Simulation summary

Within r2SCAN+rVV10, the etch step *Rh + *Br → RhBr(g) (the Rh is an adatom, and takes Br from the terrace) on Rh(111) + 1.0 Br nm⁻² (terrace) (0.99 nm² cell) (remark: r2SCAN+rVV10's magnetism here may be an artefact) is found to have a Rh-Br distance at the transition state (a bond that the reaction forms) of 2.99 Å, a Rh-Br distance at the transition state (a bond that the reaction breaks, shortest of 3) of 2.54 Å, a Rh-Br distance at the transition state (a bond that the reaction breaks, longest of 3) of 4.23 Å and a lower bound on the transition state's imaginary frequency of 44 cm-1.